Computed values

Formula, Symmetry, Case, Theory, Result
NiMgF4, "Cmmm, orthorhombic", -, DFT (PBE), magnetic moment per atom 0.3 Bohr magnetons per atom
orthorhombic NiTiSi, "Pnma, orthorhombic", "(001) surface, 10.4 Å film", DFT-LDA, DOS near E_F (about ±0.2 eV) 0.831 states/eV per atom